Computed values

## palladium (Pd) (space group Fm-3m), stretched along [111], otherwise unconstrained
PBEsol results
remark: past the first instability in r2SCAN
true stress at 10% elongation: 16.8 GPa
true stress at 12.5% elongation: 19.8 GPa
true stress at 15% elongation: 22.2 GPa
true stress at 17.5% elongation: 24.0 GPa
true stress at 20% elongation: 25.2 GPa
true stress at 22.5% elongation: 26.0 GPa

## magnesium aluminate spinel (space group Fd-3m), Ca substituting for Al, chemical potentials referenced to the elemental phases
r2SCAN with HSE06 band edges results
remark: not converged with the cell's size; not checked against measurements
formation energy with the Fermi level at midgap: 2.61 eV
preferred defect charge q with the electron chemical potential at mid-gap: -1 e

## α-quartz germanium dioxide, H interstitial adjacent to a Ge vacancy defect, charge 0, spin 1/2, about C1 symmetry, nucleus: O with 1 O at 1.45 Å and 1 Ge at 1.81 Å, part of the defect, 2.93 Å from the atom with the most spin
PBEsol on HSE06 geometries results
¹⁷O Fermi contact term: -0.60 MHz
uniaxial hyperfine constant b of the oxygen-17 nucleus (A∥ = a + 2b): -6.14 MHz
C_Q(¹⁷O): -17.4 MHz
atomic spin population (Voronoi partitioning): 0.033 electrons

## clean Ni(111) single-crystal surface, ordered monolayer of the amine C10H6F17N (R-NH2 → RNH2*, R = 1H,1H,2H,2H-perfluorodecyl), surface density 2.4 molecules per nm², 1 in each cell
rev-vdW-DF2 results
number of gauche dihedrals in the tail chains: 0 per cell
average number of bonds between adsorbate and surface, N_b: 1 per molecule
distance from the adsorbed molecule's N to the surface Ni it is bonded to: 2.02 Å